Computed values

LDA gives HfTaWMo intermetallic (Pm) a calculated band gap of 0.00 eV.
HSE06 gives the cesium rubidium iridium oxide CsRb₂Ir₃O₆ (Cm) a calculated band gap of 3.28 eV.
HSE03 predicts that the tin silicide SnSi₅ (Imm2) (on the lattice of GeSi5) has a calculated band gap of 0.52 eV.
LDA gives NaGeP (R3m) a calculated band gap of 0.53 eV.
HSE06+D3 gives Te2P2Se (R-3m) a calculated band gap of 0.54 eV.
LDA gives Sr₂CAs₂ClBr (Cm) (-1% uniaxial strain along [010]) a calculated band gap of 1.28 eV.
BLYP gives LiZrPtGa intermetallic (F-43m) a calculated band gap of 1.23 eV.
SCAN+rVV10 predicts that CuInGe₂O₆ (R3) has a calculated band gap of 0.00 eV.